Computed values

MnB₂ in #191, Cu incorporated on the Mn sublattice (Cu(Mn)), 1 out of 8 by r²SCAN → electronic density of states near the Fermi level (within about 0.4 eV) 0.184 states/eV per atom, spin polarization near the Fermi level 29.81 %, total spin magnetic moment of the cell 4.298 μB, maximum local spin moment 3.013 μB
In₅AsSb₄ in #160 by rSCAN → electronic density of states near the Fermi level (within about 0.4 eV) 0.041 states/eV per atom
Sn₂Ge₅Si in #160 by PBE → electronic density of states near the Fermi level (within about 0.4 eV) 0.092 states/eV per atom
ZrHf₅CN₅ in #1, P incorporated on the C sublattice (P(C)), 1 out of 4 by PBEsol → electronic density of states near the Fermi level (within about 0.4 eV) 0.298 states/eV per atom
CSi₃ in #6 by GFN1-xTB (tight binding) → electronic density of states near the Fermi level (within about 0.4 eV) 0.185 states/eV per atom
TaWS4, sheet by PBEsol → electronic density of states near the Fermi level (within about 0.4 eV) 0.409 states/eV per atom
CdB4Sn in Pmmm, As substituting for Sn, 25% As by rev-vdW-DF2 (remark: doubtful) → electronic density of states near the Fermi level (within about 0.4 eV) 0.323 states/eV per atom
Mo₃NbC₂N₂ in #156, B incorporated on the C sublattice (B(C)) (next to 6 Mo), 1 out of 8 by r²SCAN → electronic density of states near the Fermi level (within about 0.4 eV) 0.294 states/eV per atom
Cu₄NiCo in #166, neutral Ni vacancy (V(Ni)), simulation box of 24 atoms by PBE → electronic density of states near the Fermi level (within about 0.4 eV) 1.030 states/eV per atom, spin polarization near the Fermi level -46.06 %, total spin magnetic moment of the cell 7.288 μB, maximum local spin moment 1.668 μB
GeGa2Te4, sheet by PBEsol → electronic density of states near the Fermi level (within about 0.4 eV) 0.289 states/eV per atom
NbVN2 in Pmm2 by PBEsol (remark: doubtful: the average over energy may be far from the value at the Fermi level itself, and can even change the other way) → electronic density of states near the Fermi level (within about 0.4 eV) 0.190 states/eV per atom
GeSi4C in Imm2, neutral C vacancy, 30-atom cell by LDA → electronic density of states near the Fermi level (within about 0.4 eV) 0.181 states/eV per atom
TaHfS₃Se in #156, neutral H at an interstitial site (Hᵢ), simulation box of 24 atoms by rev-vdW-DF2 → electronic density of states near the Fermi level (within about 0.4 eV) 0.317 states/eV per atom
InAgNi₂ in #187 by PBEsol → electronic density of states near the Fermi level (within about 0.4 eV) 0.734 states/eV per atom
Al₄CuPt in #97, neutral Cu antisite on the Al site (Cu(Al)), simulation box of 24 atoms by PBEsol → electronic density of states near the Fermi level (within about 0.4 eV) 0.369 states/eV per atom
bcc Nb, Mo substitutional (Mo(Nb)), 1 out of 32 by PBE → electronic density of states near the Fermi level (within about 0.4 eV) 1.355 states/eV per atom
Sn₂Si₃C₄Ge in #8 by PBEsol → electronic density of states near the Fermi level (within about 0.4 eV) 0.112 states/eV per atom
NiMoP2 in P63/mmc by r²SCAN → electronic density of states near the Fermi level (within about 0.4 eV) 0.303 states/eV per atom
Ag₃CuCo₄ in #187 by WC → electronic density of states near the Fermi level (within about 0.4 eV) 1.060 states/eV per atom, spin polarization near the Fermi level -70.05 %, maximum local spin moment 1.695 μB
Ti₂ZrHfN₄ in #119, neutral N vacancy (V(N)) (next to 2 Hf, 3 Ti and 1 Zr), simulation box of 32 atoms by r²SCAN → electronic density of states near the Fermi level (within about 0.4 eV) 0.412 states/eV per atom
A15 Nb3Os in Pm-3n by PBE → electronic density of states near the Fermi level (within about 0.4 eV) 0.682 states/eV per atom
FeNi in R-3m by r2SCAN+rVV10 → electronic density of states near the Fermi level (within about 0.4 eV) 0.832 states/eV per atom, spin polarization near the Fermi level -68.58 %, maximum local spin moment 2.781 μB; vs expt.: Fe0.5Ni0.5 (alloy, Fm-3m): ordered moment 2.54 μB (single crystal, for Fe, 300 K, disordered, neutron scattering)
Zr₂CN in #6 by r²SCAN → electronic density of states near the Fermi level (within about 0.4 eV) 0.331 states/eV per atom
AlRhRu in #107 by PBE → electronic density of states near the Fermi level (within about 0.4 eV) 1.236 states/eV per atom